the gas-phase ligand exchange SnCl2 + Al(CH3)3 → Sn(CH3)Cl + Al(CH3)2Cl by PW6B95-D3(BJ)//ωB97X-D3(BJ) (remark: not checked against measurements) => enthalpy of reaction at 298 K -12.5 kJ mol⁻¹
BaRh2P2 (barium rhodium phosphide) in I4/mmm, r2SCAN structure by r²SCAN => Sharvin conductance per unit area through the (001) plane 0.428 ×10¹⁵ S/m², Sharvin conductance per unit area through the (100) plane 0.562 ×10¹⁵ S/m², Sharvin conductance per unit area through the (110) plane 0.601 ×10¹⁵ S/m², Sharvin conductance per unit area through the (101) plane 0.562 ×10¹⁵ S/m², Sharvin conductance per unit area through the (111) plane 0.599 ×10¹⁵ S/m²
isolated system of one neutral bromine atom and one neutral barium atom, lowest electronic state found, relative to the separate atoms by scalar-relativistic CCSD(T) (remark: not checked against measurements) => interaction energy at a separation of 0.4 Å 5284.9 eV, interaction energy at a separation of 0.45 Å 3748.6 eV, interaction energy at a separation of 0.5 Å 2757.3 eV, interaction energy at a separation of 0.8 Å 585.9 eV, interaction energy at a separation of 0.9 Å 373.7 eV, interaction energy at a separation of 1 Å 249.9 eV
gas-phase ion-pair formation e⁻ + TiCl2(NMe2) → TiCl(NMe2)⁺ + Cl⁻ + e⁻ by CCSD(T)//ωB97X-D3(BJ) (remark: not checked against measurements) => thermochemical threshold Eth(0 K) 8.17 eV
diamond (C), substitutional Cr, neutral, 2 unpaired electrons by HSE06 (partly with r2SCAN force constants) + T-matrix and Boltzmann transport (remark: the same calculation in r2SCAN missed its lab check; leaves out scattering by the defect's spin or reorientation; from a small supercell, whose images affect the defect strongly) => n_defect for a 10% reduction in κL at 300 K 1.4e+18 per cm³, n_defect for a 50% reduction in κL at 300 K 2.1e+19 per cm³
Si substituting for Ni at the coincidence interface of NiAl(110) with Ta-terminated WC-type TaN(0001), one solute atom per 1.51 nm², matched at 13:20 surface cells, rotated by 16.1°, TaN strained by 1.5% and -0.6% by PBEsol (remark: the same calculation in r2SCAN missed its lab check; an idealized interface, with no sites tried inside the TaN; the conductor would break within itself first) => Rice-Wang strengthening energy per solute atom (positive = strengthening, negative = embrittling), solute remaining on the TaN surface 0.04 eV
an adlayer of atomic O on Cu(111), 0.9 nm² cell by rev-vdW-DF2 (remark: the surface itself rearranges) => mean energy of formation per adsorbate from O2(g) at 5.5 per nm² -1.68 eV, mean energy of formation per adsorbate from O2(g) at 6.7 per nm² -1.62 eV
monoclinic HfO2, Mg dopant on a Hf site, net spin 1 μB at charge +1 and 0 μB at charge 0 by HISS (remark: the same atoms are lower as another defect; this method missed its lab check) => (+/0) defect level above the top of the valence band 1.18 eV, (+/0) defect level below the bottom of the conduction band 5.40 eV